{"formula": "SrAgScSe₃", "sg": "P2₁/m", "xc": "HSE06 with spin–orbit coupling", "undoped electrical conductivity over relaxation time along the best-conducting direction at 900 K [×10¹⁸ per Ω m s]": 0.0017, "undoped electrical conductivity normalised by relaxation time τ (second principal axis, 900 K) [×10¹⁸ per Ω m s]": 0.00093, "σ/τ (no doping, third principal direction, T = 900 K) [×10¹⁸ per Ω m s]": 0.00018}